carbon (C) (Fd-3m, cubic), Te_{C} center, charge +2, no free-carrier scattering, 1e20 defects/cm³ / r²SCAN + T-matrix and Boltzmann transport (remark: this method missed its lab check on dopants that give free carriers) / reduction of the lattice thermal conductivity at 300 K: 81 % / added thermal resistivity at 300 K: 1.8 m K/kW
4H-silicon carbide, N_{C} center, 4H polytype, hexagonal (h) C site, charge +1, no free-carrier scattering, 1e20 defects/cm³, averaged over directions / r²SCAN + T-matrix and Boltzmann transport (remark: this method missed its lab check on dopants that give free carriers; the defect's scattering is probably a little low) / reduction of the lattice thermal conductivity at 300 K: 3.7 % / added thermal resistivity at 300 K: 0.090 m K/kW
zinc-blende AlP (F-43m), Ta on Al's site, neutral, 2 unpaired electrons, 1e20 defects/cm³ / HSE06 (partly with r²SCAN force constants) + T-matrix and Boltzmann transport (remark: the same calculation in r2SCAN missed its lab check; leaves out scattering by the defect's spin or reorientation) / reduction of the lattice thermal conductivity at 300 K: 63 % / added thermal resistivity at 300 K: 16 m K/kW
cubic boron arsenide (F-43m, cubic), Y_{B} center, neutral, Y relaxed off the site, like an interstitial beside a vacancy, 1e20 defects/cm³ / r²SCAN + T-matrix and Boltzmann transport (remark: this method missed its lab check) / reduction of the lattice thermal conductivity at 300 K: 94 % / added thermal resistivity at 300 K: 10 m K/kW
indium gallium zinc oxide (ZnInGaO4) (R3m, rhombohedral), Fe_{Zn} center, ordered model, charge +2, 4 unpaired electrons, no free-carrier scattering, 1e20 defects/cm³, averaged over directions / r²SCAN + T-matrix and Boltzmann transport (remark: this method missed its lab check on dopants that give free carriers; the defect's scattering is probably a little low; leaves out scattering by the defect's spin or reorientation; the real, disordered material conducts heat much less well; probably a little high, from the phonon mesh) / reduction of the lattice thermal conductivity at 300 K: 16 % / added thermal resistivity at 300 K: 7.5 m K/kW
zinc-blende InP (F-43m), Ge on P's site, charge -1, no free-carrier scattering, 1e20 defects/cm³ / PBEsol (partly with r²SCAN force constants) + T-matrix and Boltzmann transport (remark: the same calculation in r2SCAN missed its lab check on dopants that give free carriers; the defect's scattering is probably a little low) / reduction of the lattice thermal conductivity at 300 K: 43 % / added thermal resistivity at 300 K: 15 m K/kW
alpha-gallium(III) oxide, Sb_{Ga} center, neutral, 1e20 defects/cm³, averaged over directions / HSE06 (partly with r²SCAN force constants) + T-matrix and Boltzmann transport (remark: the same calculation in r2SCAN missed its lab check) / reduction of the lattice thermal conductivity at 300 K: 15 % / added thermal resistivity at 300 K: 12 m K/kW
corundum (aluminum oxide), K_{Al} center, charge -2, K relaxed off the site, no free-carrier scattering, 1e20 defects/cm³, averaged over directions / HSE06 (partly with r²SCAN force constants) + T-matrix and Boltzmann transport (remark: the same calculation in r2SCAN missed its lab check on dopants that give free carriers; the defect's scattering is probably a little low) / reduction of the lattice thermal conductivity at 300 K: 24 % / added thermal resistivity at 300 K: 8.7 m K/kW
rutile GeO2 (P42/mnm), Hf on Ge's site, neutral, 1e20 defects/cm³, averaged over directions / r²SCAN + T-matrix and Boltzmann transport (remark: this method missed its lab check) / reduction of the lattice thermal conductivity at 300 K: 30 % / added thermal resistivity at 300 K: 7.9 m K/kW
wurtzite AlN (P63mc), Se on N's site, charge -1, no free-carrier scattering, 1e20 defects/cm³, averaged over directions / r²SCAN + T-matrix and Boltzmann transport (remark: this method missed its lab check on dopants that give free carriers; the defect's scattering is probably a little low) / reduction of the lattice thermal conductivity at 300 K: 67 % / added thermal resistivity at 300 K: 5.8 m K/kW
gallium(III) arsenide (GaAs), Zn_{i} center, charge +2, no free-carrier scattering, 1e20 defects/cm³ / HSE06 (partly with r²SCAN force constants) + T-matrix and Boltzmann transport (remark: the same calculation in r2SCAN missed its lab check on dopants that give free carriers; the defect's scattering is probably a little low) / reduction of the lattice thermal conductivity at 300 K: 43 % / added thermal resistivity at 300 K: 16 m K/kW
silicon (Si), Co_{Si} center, charge +1, no free-carrier scattering, 1e20 defects/cm³ / PBEsol (partly with r²SCAN force constants) + T-matrix and Boltzmann transport (remark: the same calculation in r2SCAN missed its lab check on dopants that give free carriers; from a small supercell, whose images affect the defect strongly; sensitive to a small gap between the defect's levels) / reduction of the lattice thermal conductivity at 300 K: 44 % / added thermal resistivity at 300 K: 5.9 m K/kW
wurtzite ZnO (P63mc), Na on Zn's site, charge -1, no free-carrier scattering, 1e20 defects/cm³, averaged over directions / HSE06 (partly with r²SCAN force constants) + T-matrix and Boltzmann transport (remark: the same calculation in r2SCAN missed its lab check on dopants that give free carriers; the defect's scattering is probably a little low) / reduction of the lattice thermal conductivity at 300 K: 17 % / added thermal resistivity at 300 K: 3.7 m K/kW
α-beryllia, Cl_{O} center, charge +1, no free-carrier scattering, 1e20 defects/cm³, averaged over directions / r²SCAN + T-matrix and Boltzmann transport (remark: this method missed its lab check on dopants that give free carriers; the defect's scattering is probably a little low) / reduction of the lattice thermal conductivity at 300 K: 45 % / added thermal resistivity at 300 K: 2.3 m K/kW
magnesia (MgO), Be_{Mg} center, neutral, Be relaxed off the site, 1e20 defects/cm³ / HSE06 (partly with r²SCAN force constants) + T-matrix and Boltzmann transport (remark: the same calculation in r2SCAN missed its lab check) / reduction of the lattice thermal conductivity at 300 K: 19 % / added thermal resistivity at 300 K: 4.3 m K/kW
aluminum arsenide (AlAs), Ge_{Al} center, charge +1, no free-carrier scattering, 1e20 defects/cm³ / r²SCAN + T-matrix and Boltzmann transport (remark: this method missed its lab check on dopants that give free carriers; the defect's scattering is probably a little low) / reduction of the lattice thermal conductivity at 300 K: 41 % / added thermal resistivity at 300 K: 6.9 m K/kW
boron nitride (BN) (F-43m, cubic), Cl_{N} center, charge +2, no free-carrier scattering, 1e20 defects/cm³ / HSE06 (partly with r²SCAN force constants) + T-matrix and Boltzmann transport (remark: the same calculation in r2SCAN missed its lab check on dopants that give free carriers; the defect's scattering is probably a little low; from a small supercell, whose images affect the defect strongly) / reduction of the lattice thermal conductivity at 300 K: 48 % / added thermal resistivity at 300 K: 1.0 m K/kW